{"formula": "monoclinic GaBiS3", "sg": "#11", "xc": "DFT (PBEsol)", "hole mass (harmonic mean over directions) [m_e]": 0.580, "shear modulus (Hill average) [GPa]": 18.13, "Young's modulus (Hill average) [GPa]": 47.41, "highest zone-centre vibration of the computed cell [cm⁻¹]": 331.6, "Poisson's ratio (Hill average)": 0.308, "longitudinal speed of sound in a polycrystal [km/s]": 3.498}
{"formula": "orthorhombic Fr2TlIn3Cl6", "sg": "#38", "xc": "DFT (PBEsol)", "hole mass (harmonic mean over directions) [m_e]": 0.640}
{"formula": "Ba2AlGa3O8", "sg": "P1", "xc": "DFT (PBEsol)", "remark": "doubtful", "hole mass (harmonic mean over directions) [m_e]": 4.566}
{"formula": "Cd2HgSSe2", "sg": "P3m1", "xc": "DFT (r2SCAN)", "hole mass (harmonic mean over directions) [m_e]": 0.131}
{"formula": "cubic Li12Bi3Sb", "sg": "#221", "xc": "DFT (PBEsol)", "hole mass (harmonic mean over directions) [m_e]": 0.229, "shear modulus (Hill average) [GPa]": 24.50, "Young's modulus (Hill average) [GPa]": 58.20, "highest zone-centre vibration of the computed cell [cm⁻¹]": 379.1, "energy of mixing from Li3Sb and Li3Bi in the Fm-3m structure [meV/atom]": 1.082, "Poisson's ratio (Hill average)": 0.188}
{"formula": "trigonal Sr2PbS3", "sg": "#164", "xc": "DFT (LDA)", "hole mass (harmonic mean over directions) [m_e]": 0.450}
{"formula": "tetragonal Rb2ZnH4", "sg": "#139", "xc": "DFT (r2SCAN)", "remark": "doubtful", "hole mass (harmonic mean over directions) [m_e]": 0.543}
{"formula": "rhombohedral K2AuH", "sg": "#166", "xc": "DFT (r2SCAN)", "hole mass (harmonic mean over directions) [m_e]": 1.792}
{"formula": "rhombohedral FrPbF3", "sg": "#161", "xc": "r²SCAN+SOC", "hole mass (harmonic mean over directions) [m_e]": 0.667}
{"formula": "rhombohedral AgPbP", "sg": "#160", "xc": "DFT (PBEsol)", "remark": "doubtful: the gap is so narrow that the bands may be inverted", "hole mass (harmonic mean over directions) [m_e]": 0.246}
{"formula": "Ga2AlIn2N5", "sg": "R3m", "xc": "TM", "hole mass (harmonic mean over directions) [m_e]": 0.255}
{"formula": "KZn2AlS4", "sg": "I-42m", "xc": "TM", "remark": "doubtful", "hole mass (harmonic mean over directions) [m_e]": 1.733}
{"formula": "monoclinic Be2Si2PAs3", "sg": "#5", "xc": "r²SCAN+D4", "hole mass (harmonic mean over directions) [m_e]": 0.249}
{"formula": "tetragonal CaPb2SnTe4", "sg": "#123", "xc": "r²SCAN+rVV10", "hole mass (harmonic mean over directions) [m_e]": 0.135}
{"formula": "monoclinic K2CaTiS4", "sg": "#10", "xc": "r²SCAN+D3(BJ)-ATM", "hole mass (harmonic mean over directions) [m_e]": 0.521}
{"formula": "monoclinic K2Na2SnO4", "sg": "#12", "xc": "TASK", "remark": "doubtful", "hole mass (harmonic mean over directions) [m_e]": 2.393}
{"formula": "tetragonal BaSrCl4", "sg": "#123", "case": "1:1 superlattice", "xc": "DFT (r2SCAN)", "remark": "doubtful: two programs disagree under PBEsol", "hole mass (harmonic mean over directions) [m_e]": 1.162}
{"formula": "orthorhombic Ag2ZnSiS2Se2", "sg": "#42", "xc": "DFT (PBEsol)", "hole mass (harmonic mean over directions) [m_e]": 0.631, "shear modulus (Hill average) [GPa]": 20.17, "Young's modulus (Hill average) [GPa]": 54.97, "highest zone-centre vibration of the computed cell [cm⁻¹]": 458.8, "Poisson's ratio (Hill average)": 0.363, "longitudinal speed of sound in a polycrystal [km/s]": 4.302}
{"formula": "rhombohedral SrCaSbI", "sg": "#160", "xc": "DFT (PBEsol)", "hole mass (harmonic mean over directions) [m_e]": 0.458, "shear modulus (Hill average) [GPa]": 14.61, "Young's modulus (Hill average) [GPa]": 36.87, "elastic constant C11 [GPa]": 49.79, "elastic constant C12 [GPa]": 17.43}
{"formula": "monoclinic Cu2Ga2TeS3", "sg": "#5", "xc": "DFT (PBEsol)", "hole mass (harmonic mean over directions) [m_e]": 0.251, "shear modulus (Hill average) [GPa]": 33.95, "Young's modulus (Hill average) [GPa]": 88.84, "highest zone-centre vibration of the computed cell [cm⁻¹]": 333.2, "energy of mixing from CuGaS2 and CuGaTe2 in the I-42d structure [meV/atom]": 36.82, "Poisson's ratio (Hill average)": 0.308}
{"formula": "monoclinic CaMgAsN3", "sg": "#4", "xc": "r²SCAN+D4", "hole mass (harmonic mean over directions) [m_e]": 2.041}
{"formula": "orthorhombic SrAgAsO4", "sg": "#63", "xc": "DFT (PBEsol)", "hole mass (harmonic mean over directions) [m_e]": 1.441, "shear modulus (Hill average) [GPa]": 24.57, "Young's modulus (Hill average) [GPa]": 67.32, "Poisson's ratio (Hill average)": 0.370, "longitudinal speed of sound in a polycrystal [km/s]": 4.738}
{"formula": "CaSn2Te3", "sg": "P-3m1", "xc": "DFT (r2SCAN)", "hole mass (harmonic mean over directions) [m_e]": 0.127}
{"formula": "monoclinic Mg2PbSnS4", "sg": "#10", "xc": "TASK", "hole mass (harmonic mean over directions) [m_e]": 0.355}
{"formula": "monoclinic NaLi2TaO4", "sg": "#12", "xc": "r²SCAN+D3(BJ)-ATM", "remark": "doubtful", "hole mass (harmonic mean over directions) [m_e]": 1.292}
{"formula": "ZnSiN2", "sg": "I-42d", "xc": "PBEsol+U", "hole mass (harmonic mean over directions) [m_e]": 1.251, "shear modulus (Hill average) [GPa]": 124.3, "Young's modulus (Hill average) [GPa]": 311.9, "elastic constant C11 [GPa]": 316.5, "elastic constant C12 [GPa]": 147.0}
{"formula": "CdGe2O5", "sg": "C2/c", "xc": "optB88-vdW", "remark": "doubtful", "hole mass (harmonic mean over directions) [m_e]": 3.184}
{"formula": "MgZn4S4Te", "sg": "R3m", "xc": "DFT (r2SCAN)", "hole mass (harmonic mean over directions) [m_e]": 0.330}
{"formula": "tetragonal SiGeS4", "sg": "#88", "xc": "M11-L", "hole mass (harmonic mean over directions) [m_e]": 1.021}
{"formula": "CsK3Pb4O6", "sg": "R3", "xc": "DFT (PBEsol)", "hole mass (harmonic mean over directions) [m_e]": 0.320, "shear modulus (Hill average) [GPa]": 11.34, "Young's modulus (Hill average) [GPa]": 28.77, "highest zone-centre vibration of the computed cell [cm⁻¹]": 562.5, "energy of mixing from K2Pb2O3 and Cs2Pb2O3 in the I213 structure [meV/atom]": 11.45, "Poisson's ratio (Hill average)": 0.269}
{"formula": "Na2TeCl4I2", "sg": "I4/m", "xc": "DFT (PBEsol)", "remark": "doubtful", "hole mass (harmonic mean over directions) [m_e]": 0.121}
{"formula": "monoclinic ScInAl2N4", "sg": "#8", "xc": "HSE12s", "hole mass (harmonic mean over directions) [m_e]": 0.616, "shear modulus (Hill average) [GPa]": 153.0, "Young's modulus (Hill average) [GPa]": 376.5, "Poisson's ratio (Hill average)": 0.231, "longitudinal speed of sound in a polycrystal [km/s]": 8.854, "transverse speed of sound in a polycrystal [km/s]": 5.239}